Formula & Symmetry & Functional & Remark & Highest optical phonon frequency at Γ [1/cm] \\
\hline
Ge5SSe2Te2 & R3m & SevenNet-0 (machine-learned potential) & without LO-TO splitting & 213 \\
Si3GeSn2 & P3m1 & MACE-MPA-0 (machine-learned potential) & without LO-TO splitting & 379 \\
ordered Cd$_{0.4}$Hg$_{0.4}$Zn$_{0.2}$Te & R3m & PET-OMAD-S (machine-learned potential) & without LO-TO splitting & 181 \\
Pb$_{3}$S$_{2}$Se & P$\bar{3}$m1 & PET-OMat-S (machine-learned potential) & without LO-TO splitting & 215 \\
PbSiGe2 & R3m & DFT (PBE) & without LO-TO splitting & 343 \\
AgCuAl2O4 & P-6m2 & DFT (PBE) & without LO-TO splitting & 788 \\
TiNbRu$_{2}$ & P4/mmm & DFT (PBEsol) & without LO-TO splitting & 298 \\
ordered LiTa$_{0.5}$Nb$_{0.5}$O$_{3}$ & Amm2 & MACE-MPA-0 (machine-learned potential) & without LO-TO splitting & 821 \\
BaSrBi & I4/mmm & PET-MAD-S 1.6 (machine-learned potential) & without LO-TO splitting & 112 \\
BiSb3SeTe5 & Cm & DFT (PBE) & without LO-TO splitting & 164 \\
Fe$_{2}$CoNi & Pmmm & MEAM (force field) & doubtful: it relaxed to a cell whose proportions differ from the given one's by over 8%; without LO-TO splitting & 294 \\
NiCuAl$_{3}$ & P$\bar{3}$m1 & EAM (force field) & without LO-TO splitting & 313 \\